Simulation summary

Nb3W3AlSn (R3) was studied in MS-PBEl, where its density of states within about 0.2 eV of the Fermi level equals 0.514 states/eV per atom.

Within HSE12, CuInSn (P42/mmc) is found to have a density of states within about 0.2 eV of the Fermi level of 0.358 states/eV per atom.